Task: estimate the r2SCAN+U result for K<sub>2</sub>CrReO<sub>6</sub> [Fm-3m].
Answer: heat of formation -2.1 eV per atom

Task: estimate the DFT (r2SCAN) result for ScNiAl [P-62m].
Answer: compression modulus 117 GPa

Task: estimate the r2SCAN+rVV10 result for GaSbCl<sub>6</sub> [Cc].
Answer: heat of formation -1.2 eV per atom

Task: estimate the r2SCAN+rVV10 result for Cs<sub>3</sub>NaPb<sub>8</sub>O<sub>18</sub> [P6<sub>3</sub>/mmc].
Answer: compression modulus 38 GPa

Q: What does derived from r2SCAN and from AFQMC on cohesion (with the RPA's size correction) give for chalcopyrite BeCN<sub>2</sub> [I-42d]?
A: The cohesive energy per unit volume (AFQMC) is 0.930 eV/Å³.

Task: estimate the DFT (r2SCAN) result for HfTeS [P3m1].
Answer: heat of formation -1.4 eV per atom

Task: estimate the DFT (PBE) result for TaRh2B2 [P31].
Answer: theoretical density 11.88 g/cm³, E<sub>compound</sub> − E<sub>competing</sub> phases -21 meV atom⁻¹, cohesive energy 7.01 eV per atom and total density of states (TDOS) at E<sub>F</sub> 0.41 per eV per atom

Task: estimate the DFT (r2SCAN) result for half-doped LSMO [I4/mmm].
Answer: theoretical density 6.30 g/cm³, E<sub>compound</sub> − E<sub>competing</sub> phases 1 meV atom⁻¹, cohesive energy 5.76 eV per atom and total density of states (TDOS) at E<sub>F</sub> 0.10 per eV per atom
Measurements on La0.5Sr0.5MnO3 (alloy, rhombohedral perovskite, R-3c) find a density of 6.24 g/cm³ (powder XRD Rietveld).